- chalcopyrite ZnSiP2 (I-42d), -2% uniaxial strain along [110]: r2SCAN meta-GGA static permittivity 11.2; vs experiment: unstrained ZnSiP2 (I-42d): static permittivity 11.2
- GaAlS2Se (Cm, No. 8), under biaxial strain of -0.5% in the (100) plane: r2SCAN meta-GGA static permittivity 8.4